Computed values

When monoclinic As3 Cd4 Cs2 K2 P1 (Cm) is calculated with r2SCAN meta-GGA, the mean bond length at the P site for 3-fold coordination is 2.571 Å and the mean bond length at the As site for 3-fold coordination is 2.625 Å.
When orthorhombic As3 La4 P1 Zn4 (Imm2) is calculated with r2SCAN meta-GGA, the mean bond length at the P site for 3-fold coordination is 2.371 Å.
We ran r2SCAN+D3(BJ) on monoclinic Bi1 P3 S6 (P2₁/m) and found that its mean bond length at the P site for 3-fold coordination is 2.268 Å.
We ran r2SCAN meta-GGA on monoclinic Ba1 Hf1 P1 Sb1 (Cm) and found that its mean bond length at the P site for 3-fold coordination is 2.695 Å and its mean bond length at the Sb site for 3-fold coordination is 2.962 Å.
We ran r2SCAN meta-GGA on monoclinic Na1 P1 S2 (Cc) and found that its mean bond length at the P site for 3-fold coordination is 2.151 Å.
When monoclinic Ba3 Hf3 P1 Sb5 (Cm) is calculated with r2SCAN meta-GGA, the mean bond length at the P site for 3-fold coordination is 2.672 Å and the mean bond length at the Sb site for 3-fold coordination is 2.969 Å.
When orthorhombic B4 N1 P3 (Imm2) is calculated with r2SCAN+rVV10, the mean bond length at the P site for 3-fold coordination is 1.853 Å.
When triclinic As3 F4 O4 P1 (P1) is calculated with rVV10, the mean bond length at the P site for 3-fold coordination is 1.656 Å.